Compound	Symmetry	Method	Permittivity at 633 nm (ε1)	Permittivity at 633 nm (ε2)
PtCu8Au2	Immm	r2SCAN meta-GGA	-10	14